CHGNet 0.3.0 (machine-learned potential) gives face-centered cubic elemental silver (+1.6% uniaxial strain along [111]) an E_strain of 0.947 meV per atom and an applied uniaxial stress (σ > 0 for tension) of 1.036 GPa.
BLYP gives SrBiAsO6 [#149] (+1.2% biaxial strain in the (0001) plane) an E_strain of 2.970 meV per atom and an average in-plane stress (tensile positive) of 2.705 GPa.
PBEsol gives NaBrF2 [P63/mmc] (-1% uniaxial strain along [0001]) an E_strain of 0.305 meV per atom and an applied uniaxial stress (σ > 0 for tension) of -0.527 GPa.
LC-ωPBE predicts that AuIn3As2Te2 [#115] (+4.5% shear strain between [110] and [001]) has an E_strain of 6.873 meV per atom and a shear stress τ of 1.691 GPa.
LDA predicts that Mg3Nb2O8 [#12] (-4.5% uniaxial strain along [001], other dimensions held) has an E_strain of 14.92 meV per atom and an applied uniaxial stress (σ > 0 for tension) of -8.899 GPa.
r²SCAN gives LiHSe (lithium hydrogen selenide) [#9] (-0.8% uniaxial strain along [001]) an E_strain of 0.093 meV per atom and an applied uniaxial stress (σ > 0 for tension) of -0.204 GPa.
LDA gives GeSi7 [#121] (+3% biaxial strain in the (001) plane) an E_strain of 17.85 meV per atom and an average in-plane stress (tensile positive) of 4.560 GPa.
r2SCAN+rVV10 predicts that Na2AgCl3 [Immm] (+2% biaxial strain in the (001) plane) has an E_strain of 2.875 meV per atom and an average in-plane stress (tensile positive) of 1.068 GPa.
PET-OMAD-S+D3(BJ) (machine-learned potential) predicts that YSc2InN4 [#99] (+2.25% biaxial strain in the (001) plane, other dimensions held) has an E_strain of 16.57 meV per atom and an average in-plane stress (tensile positive) of 9.090 GPa.
PBEsol predicts that chalcopyrite-type zinc tin antimonide (-0.75% biaxial strain in the (110) plane) has an E_strain of 0.968 meV per atom and an average in-plane stress (tensile positive) of -0.696 GPa.
MACE-MPA-0 (machine-learned potential) gives hexagonal vanadium disilicide (+2% biaxial strain in the (11-20) plane) an E_strain of 14.91 meV per atom and an average in-plane stress (tensile positive) of 8.993 GPa.
MS0 predicts that Ba2ZrPbO6 [#225] (+0.5% uniaxial strain along [111]) has an E_strain of 0.180 meV per atom and an applied uniaxial stress (σ > 0 for tension) of 0.935 GPa.
r²SCAN gives CsH2I [#59] (+1.6% biaxial strain in the (001) plane) an E_strain of 0.793 meV per atom and an average in-plane stress (tensile positive) of 0.241 GPa.
SevenNet-0 (machine-learned potential) gives SrAl4O7 (strontium dialuminate) [#15] (-2% uniaxial strain along [010]) an E_strain of 2.567 meV per atom and an applied uniaxial stress (σ > 0 for tension) of -3.007 GPa.
SevenNet-l3i5 (machine-learned potential) gives Li2AlGaI8 [#5] (+1.5% uniaxial strain along [001]) an E_strain of 0.133 meV per atom and an applied uniaxial stress (σ > 0 for tension) of 0.062 GPa.
rVV10 gives SnCl2 [C2/m] (+2.4% biaxial strain in the (100) plane) an E_strain of 2.387 meV per atom and an average in-plane stress (tensile positive) of 0.592 GPa.
rigid-ion Morse (force field) gives CaGe4O9 [C2] (+1% biaxial strain in the (010) plane, other dimensions held) an E_strain of 2.376 meV per atom and an average in-plane stress (tensile positive) of 2.912 GPa.
MACE-MPA-0 (machine-learned potential) gives Ni3SnN [#221] (-3% biaxial strain in the (111) plane) an E_strain of 12.69 meV per atom and an average in-plane stress (tensile positive) of -6.376 GPa.
vdW-DF-cx predicts that antifluorite dimagnesium carbide (+3% biaxial strain in the (001) plane, other dimensions held) has an E_strain of 19.72 meV per atom and an average in-plane stress (tensile positive) of 7.010 GPa.
SG4 gives AgCuTl2S4 [#121] (+3.6% biaxial strain in the (001) plane) an E_strain of 7.870 meV per atom and an average in-plane stress (tensile positive) of 1.504 GPa.
Stillinger-Weber (force field) predicts that wurtzite cadmium(II) sulfide [#186] (+1.5% biaxial strain in the (0001) plane) has an E_strain of 4.711 meV per atom and an average in-plane stress (tensile positive) of 1.984 GPa.
GFN1-xTB (tight binding) predicts that rocksalt silver(I) chloride [#225] (-0.8% uniaxial strain along [111]) has an E_strain of 0.027 meV per atom and an applied uniaxial stress (σ > 0 for tension) of -0.062 GPa.
r²SCAN gives InGaZnO4 [R3m] (+1.5% uniaxial strain along [1-100], other dimensions held) an E_strain of 2.139 meV per atom and an applied uniaxial stress (σ > 0 for tension) of 3.882 GPa.
PET-OMat-S (machine-learned potential) predicts that bcc tungsten (+0.5% uniaxial strain along [111]) has an E_strain of 0.459 meV per atom and an applied uniaxial stress (σ > 0 for tension) of 1.768 GPa.
r2SCAN+D3(BJ)+SOC predicts that weberite-type La3TaO7 [Cmcm] (+1% uniaxial strain along [100]) has an E_strain of 0.836 meV per atom and an applied uniaxial stress (σ > 0 for tension) of 1.824 GPa.
r²SCAN gives AgZn2InO4 [I-42m] (-3% uniaxial strain along [110], other dimensions held) an E_strain of 6.498 meV per atom and an applied uniaxial stress (σ > 0 for tension) of -5.097 GPa.
PBEsol gives Cd2I3Cl3 [#5] (+3% biaxial strain in the (001) plane) an E_strain of 1.446 meV per atom and an average in-plane stress (tensile positive) of 0.174 GPa.
r²SCAN gives Ti3Si4C7 [R3m] (-2% biaxial strain in the (10-10) plane) an E_strain of 12.92 meV per atom and an average in-plane stress (tensile positive) of -9.220 GPa.
LDA gives AlAs (aluminum arsenide) [#136] (-3.6% uniaxial strain along [110], other dimensions held) an E_strain of 9.603 meV per atom and an applied uniaxial stress (σ > 0 for tension) of -3.571 GPa.
SevenNet-0+D3(BJ) (machine-learned potential) predicts that SrCuO6I [#149] (+0.75% uniaxial strain along [1-100]) has an E_strain of 0.201 meV per atom and an applied uniaxial stress (σ > 0 for tension) of 0.654 GPa.
LDA predicts that geikielite (magnesium metatitanate) [#148] (+3% biaxial strain in the (11-20) plane, other dimensions held) has an E_strain of 21.47 meV per atom and an average in-plane stress (tensile positive) of 10.72 GPa.
PBEsol predicts that InAlP2 [P-4m2] (+3% biaxial strain in the (100) plane, other dimensions held) has an E_strain of 21.82 meV per atom and an average in-plane stress (tensile positive) of 4.806 GPa.